crystal; space group; theory; bulk modulus [GPa]
YSc2Hf3N6; C2/m; r2SCAN; 235